Simulation summary

[BEEF-vdW] orthorhombic Si2CSn (#42), (010) biaxial strain, ε = +3%: lowest optical phonon at the zone centre (negative if imaginary) = 139.2 cm⁻¹
[MACE-MPA-0+D3(BJ) (machine-learned potential)] ScZrTaO6 (P42nm), +1.2% biaxial strain in the (001) plane: lowest optical phonon at the zone centre (negative if imaginary) = 56.43 cm⁻¹
[DFT (r2SCAN)] HfIrCoAl (F-43m): lowest optical phonon at the zone centre (negative if imaginary) = 166.2 cm⁻¹
[DFT (PBEsol)] triclinic BaAg2HfSe3S (#1): lowest optical phonon at the zone centre (negative if imaginary) = 34.29 cm⁻¹, mean electronic relative permittivity = 7.699, long-wavelength refractive index (mean over directions) = 2.775
[HSE06+D3] HfZrS4 (P2/m): lowest optical phonon at the zone centre (negative if imaginary) = 14.79 cm⁻¹
[DFT (r2SCAN)] In7P2Sb5 (R3m) (remark: metallic, and in good metals electrons carry most of the heat; the lattice part leaves out scattering by electrons, so may be too high): lowest optical phonon at the zone centre (negative if imaginary) = 22.20 cm⁻¹, mean lattice thermal conductivity at 300 K = 9.504 W/(m K), lattice thermal conductivity across the c axis at 300 K = 10.13 W/(m K), lattice thermal conductivity along the c axis at 300 K = 8.255 W/(m K), mean lattice thermal conductivity at 300 K with a single isotope of each element = 9.548 W/(m K)
[MACE-MPA-0 (machine-learned potential)] monoclinic zinc hafnium oxide Zn2HfO4 (#12): lowest optical phonon at the zone centre (negative if imaginary) = 78.11 cm⁻¹
[DFT (PBEsol)] rhombohedral zirconium nitride Zr3N4 (#166), (0001) biaxial strain, ε = +1.6%: lowest optical phonon at the zone centre (negative if imaginary) = 79.81 cm⁻¹
[DFT (PBEsol)] half-Heusler ZrRuTe, +0.8% [111] uniaxial strain: lowest optical phonon at the zone centre (negative if imaginary) = 182.9 cm⁻¹
[DFT (PBEsol)] orthorhombic Cu2GeSTe2 (#44), -1.5% [001] uniaxial strain: lowest optical phonon at the zone centre (negative if imaginary) = 50.10 cm⁻¹
[r2SCAN+rVV10] monoclinic tin molybdenum sulfide SnMoS4 (#8): lowest optical phonon at the zone centre (negative if imaginary) = 55.59 cm⁻¹
[rVV10] orthorhombic CClN (#59), at 1.5 GPa: lowest optical phonon at the zone centre (negative if imaginary) = 91.36 cm⁻¹
[DFT (PBEsol)] cubic double perovskite Sr2AlNbO6, (110) biaxial strain, ε = -0.5%: lowest optical phonon at the zone centre (negative if imaginary) = -58.90 cm⁻¹, mean electronic relative permittivity = 4.640, long-wavelength refractive index (mean over directions) = 2.154
[PET-OMAD-S (machine-learned potential)] ScZrRhCu (F-43m), +1.5% biaxial strain in the (001) plane: lowest optical phonon at the zone centre (negative if imaginary) = 67.01 cm⁻¹
[hybrid DFT (HSE06)] cubic intermetallic Sc2IrCu (#225): lowest optical phonon at the zone centre (negative if imaginary) = 107.2 cm⁻¹
[DFT (PBEsol)] α-PbO2-type MgF2: lowest optical phonon at the zone centre (negative if imaginary) = 140.6 cm⁻¹, mean lattice thermal conductivity at 300 K = 12.77 W/(m K), mean lattice thermal conductivity at 300 K with a single isotope of each element = 12.90 W/(m K) [measured: MgF2 (P42/mnm): thermal conductivity = 15 W/(m K) (293 K)]